Simulation summary

When interstitial K in GaAlSb2 [P-4m2] (an ordered alloy) is calculated with r2SCAN+rVV10, the Bader charge of the K atom (defect charge +1) is 0.61 e.